compound	symmetry	system	functional	result
Y6Co4NiPd	I4/mmm, tetragonal	+2.4% uniaxial strain along [100], other dimensions held	DFT (r2SCAN)	mean distance to the nearest neighbour 2.930 Å; shortest distance from Pd to its first shell of neighbours 2.972 Å; longest distance from Pd to its first shell of neighbours 3.016 Å
fluorite-type platinum dialuminide	-	-3.6% uniaxial strain along [001], other dimensions held	DFT (r2SCAN)	mean distance to the nearest neighbour 2.526 Å; shortest distance from Pt to its first shell of neighbours 2.526 Å; longest distance from Pt to its first shell of neighbours 2.526 Å
VNi6Bi	P4/mmm, tetragonal	-3% biaxial strain in the (001) plane, other dimensions held	DFT (r2SCAN)	mean distance to the nearest neighbour 2.446 Å; shortest distance from Bi to its first shell of neighbours 2.510 Å; longest distance from Bi to its first shell of neighbours 2.682 Å
GeSiC2	P-6m2, hexagonal	+1.5% uniaxial strain along [1-100], other dimensions held	r²SCAN+D3(BJ)	mean distance to the nearest neighbour 1.828 Å; shortest distance from Si to its first shell of neighbours 1.827 Å; longest distance from Si to its first shell of neighbours 1.837 Å
ZnTe (zinc telluride)	P6422, hexagonal	-2.4% uniaxial strain along [1-100], other dimensions held	DFT (r2SCAN)	mean distance to the nearest neighbour 2.664 Å; shortest distance from Zn to its first shell of neighbours 2.662 Å; longest distance from Zn to its first shell of neighbours 2.681 Å
Ti4CN3	I4/mmm, tetragonal	on the lattice of Zr4CN3	DFT (r2SCAN)	mean distance to the nearest neighbour 2.257 Å; mean distance from the Ti site to its 6 nearest neighbours 2.311 Å
Hf2TiN2	R-3m, rhombohedral	+2.25% shear strain between [0001] and [1-100]	DFT (r2SCAN)	mean distance to the nearest neighbour 2.190 Å; shortest distance from Ti to its first shell of neighbours 2.168 Å; longest distance from Ti to its first shell of neighbours 2.195 Å
HfCo2Cu	P4/mmm, tetragonal	on the lattice of HfRh2Cu	DFT (r2SCAN)	mean distance to the nearest neighbour 2.703 Å; mean distance from the Co site to its 12 nearest neighbours 2.748 Å
PdSnTe4	C2/m	on the lattice of PdSnSe4	r²SCAN+D3(BJ)	mean distance to the nearest neighbour 2.663 Å; mean distance from the Te site to its 3 nearest neighbours 2.725 Å
SrCaAu2Zn	Imm2	+2% uniaxial strain along [001], other dimensions held	DFT (r2SCAN)	mean distance to the nearest neighbour 2.891 Å; shortest distance from Sr to its first shell of neighbours 3.208 Å; longest distance from Sr to its first shell of neighbours 3.944 Å
VNb2	I4/mmm, tetragonal	on the lattice of VMo2	DFT (r2SCAN)	mean distance to the nearest neighbour 2.646 Å; mean distance from the Nb site to its 8 nearest neighbours 2.694 Å
ReSeTe	P3m1, trigonal	on the lattice of CrSeTe	rVV10	mean distance to the nearest neighbour 2.620 Å; mean distance from the Re site to its 6 nearest neighbours 2.655 Å